First-principles data

[r2SCAN+U] Sr₃Co₂RuO₉ (#1): shortest Co–O bond length = 1.81 angstrom, shortest Ru–O bond length = 1.90 angstrom, shortest Sr–O bond length = 2.67 angstrom